With r2SCAN, of the electrons alone, at long wavelengths, we obtain for yttrium gallium aluminum oxide (Y$_2$GaAlO$_6$) (P2$_1$/c, monoclinic) a refractive index of 1.997 and a birefringence of 0.032.
Calculations on Ag$_{15}$Ge$_2$P$_{15}$N$_{32}$ (P1, triclinic) with r2SCANh, of the electrons alone, at long wavelengths yield a refractive index of 2.340 and a birefringence of 0.049.